{"formula": "cubic ScB₁₂ (100) on a defect chalcopyrite ZnAl₂Te₄ (100) substrate", "xc": "r2SCAN+rVV10 with HSE06 band edges", "remark": "this method failed a lab check: a barrier's change between two metals on one substrate", "Schottky barrier height for electrons [eV]": 1.44, "Schottky barrier height for holes [eV]": 0.756}
{"formula": "tetragonal TeO₂ (110) grown on cubic GaP (111)B", "xc": "r2SCAN+rVV10 with HSE06 band edges", "valence band offset (film relative to the substrate) [eV]": -2.20, "conduction band offset (film relative to the substrate) [eV]": -0.285}
{"formula": "rhombohedral Sb (0001)/c-BN (110) interface", "xc": "r2SCAN+rVV10", "minimum distance across the interface d_min [angstrom]": 3.40, "interfacial dipole energy [eV]": 0.0759}
{"formula": "Fd-3m ZnAl2O4(110) on Fm-3m PbTe(110)", "xc": "r2SCAN+rVV10", "work of separation [J m-2]": 0.705, "minimum distance across the interface d_min [angstrom]": 2.29, "interfacial dipole energy [eV]": 1.11}